r2SCAN+rVV10 run on tetragonal Tl2PbIn2Te3 in I4cm, tetragonal finished: total magnetic moment per atom = 0.0 Bohr magnetons per atom
r2SCAN+rVV10 run on triclinic Y2SbO5 in P1, triclinic finished: total magnetic moment per atom = 0.0 Bohr magnetons per atom